First-principles data

Q: What does a calculation of the electrons' pair interaction (RPA screening on LDA's bands, with Morel-Anderson retardation) give for TiMo2C2 (space group R-3m)?
A: The Morel–Anderson pseudopotential for 25 meV phonons is 0.11.

Q: What does a calculation of the electrons' pair interaction (RPA screening on LDA's bands, with Morel-Anderson retardation) give for CaNiBN (space group P4/nmm)?
A: The Morel–Anderson pseudopotential for 25 meV phonons is 0.08.